DFT results

According to HSE, MnIrCl6 in C2 has a largest sphere-integrated Mn moment magnitude of 4.40 μ_B and a largest sphere-integrated Ir moment magnitude of 0.53 μ_B. At the r²SCAN level, La2Ag3InGa4 in P-4m2 shows a Ga 4p PDOS at EF (states/eV/Ga atom) of 0.34.